compound & space group & method & result \\
\hline
Y6CrO12 & R-3 & HSE06 & calculated electronic band gap 1.9 eV \\
ReMnF₆ & R3̄ & r²SCAN+U shifted to the HSE06 gap & ordinary index no at 589 nm (E ⊥ c) 1.59; refractive index at 589 nm for light polarized along c 1.61 \\